Simulation summary

formula; case; theory; remark; result
oxygen vacancy near the HfSiO4/Si(001) interface; 7.4 Å into amorphous HfSiO4 from interface 2, the lower Si(001) face against HfSiO4, site bonded to 1 Hf + 1 Si; HSE06 hybrid DFT; "one site in one model; a metastable level; not converged with the cell's size; a lower structure may be missing; this method missed its lab check"; "transition level above valence band of Si (+2/+1) 0.54 eV; transition level below conduction band of Si (+2/+1) 0.59 eV; transition level above valence band of amorphous HfSiO4 (+2/+1) 3.68 eV; transition level below conduction band of amorphous HfSiO4 (+2/+1) 2.22 eV"
interstitial H atom close to the interface between SiO2 and Si(001) (model no. 2); 1.2 Å into the Si from interface 1, bonded to 2 Si at charge +1, bonded to 1 O at charge -1; r2SCAN meta-GGA; "one site in one model; the same calculation in HSE06 missed its lab check"; transition level above valence band of Si (+1/0) 0.29 eV
an O vacancy near the interface of Si4O5N2 on Si(001); 4.7 Å into the amorphous Si4O5N2 from interface 1, at a site bonded to 2 Si; HSE06 hybrid DFT; "one site in one model; the defect moves or rebonds away from this site; its rebonding leaves an atom further out short of a bond; this method missed its lab check"; "transition level above valence band of Si (+1/0) 0.42 eV; transition level below conduction band of Si (+1/0) 0.70 eV; transition level above valence band of amorphous Si4O5N2 (+1/0) 2.77 eV; transition level below conduction band of amorphous Si4O5N2 (+1/0) 3.23 eV"
F-decorated N vacancy close to the interface of Si2N2O on Si(001); z = 0.2 Å into Si, with z = 0 at interface 1; HISS; "one site in one model; a metastable level in HSE06; the same calculation in HSE06 missed its lab check"; "transition level above valence band of Si (+2/+1) 0.23 eV; transition level above valence band of Si (+1/0) 0.19 eV"
interstitial hydrogen near the Si3N4/Si(111) heterointerface; interface 1, 5.8 Å deep in Si, 2 bonded Si neighbours when charged +1, 1 when charged -1; HISS; "one site in one model; a metastable level in HSE06; the same calculation in HSE06 missed its lab check"; "transition level above valence band of Si (+1/0) 1.15 eV; transition level above valence band of Si (0/-1) 1.10 eV"
interstitial H near the interface of ZrO2/SiO2 on Si(001); 2.7 Å into the amorphous SiO2 from interface 3, the second interface of SiO2 with ZrO2, bonded to 1 O at charge +1, bonded to 1 Si at charge -1; HSE06 hybrid DFT; "one site in one model; this method missed its lab check"; "transition level above valence band of Si (+1/-1) 0.74 eV; transition level below conduction band of Si (+1/-1) 0.39 eV; transition level above valence band of amorphous ZrO2 (+1/-1) 4.04 eV; transition level below conduction band of amorphous ZrO2 (+1/-1) 1.03 eV; transition level above valence band of amorphous SiO2 (+1/-1) 4.55 eV; transition level below conduction band of amorphous SiO2 (+1/-1) 2.92 eV"
an O vacancy near the interface of Al2O3/SiO2 on Si(001); 1.4 Å into the amorphous SiO2 from interface 4, the lower (001) face of Si against SiO2, at a site bonded to 2 Si; TASK; "one site in one model; a metastable level in HSE06; includes a wider rearrangement of the stack; the same calculation in HSE06 missed its lab check"; transition level above valence band of Si (+2/+1) 0.09 eV
H interstitial near the interfaces of a Hf0.5Zr0.5O2/SiO2/Si(001) gate stack; 1.7 Å on the SiO2 side of interface 2, the first interface of SiO2 with Hf0.5Zr0.5O2, bonds to 1 O (q = +1), to 2 Hf (q = -1); r2SCAN meta-GGA; "one site in one model; one charge is only metastable; the same calculation in HSE06 missed its lab check"; transition level above valence band of Si (+1/0) 2.33 eV
interstitial oxygen near the HfO2/Si(001) heterointerface; 0.6 Å inside the Si at interface 2, the lower (001) face against HfO2, bonds to 2 Si in the +2 charge state and to 2 Si in the 0 charge state; HSE06 hybrid DFT; "one site in one model; this method missed its lab check"; "transition level above valence band of Si (+2/0) 0.37 eV; transition level below conduction band of Si (+2/0) 0.75 eV; transition level above valence band of amorphous HfO2 (+2/0) 3.24 eV; transition level below conduction band of amorphous HfO2 (+2/0) 2.32 eV"
an O vacancy with 2 N in place of 2 O beside it near the interface of Al2O3 on Si(001); 0.2 Å into the amorphous Al2O3 from interface 1, the upper (001) face of Si against Al2O3; TASK; "one site in one model; a metastable level in HSE06; its rebonding leaves an atom further out short of a bond; its depth differs with its charge; the same calculation in HSE06 missed its lab check"; "transition level above valence band of Si (+1/0) 0.16 eV; transition level above valence band of Si (0/-1) 0.24 eV"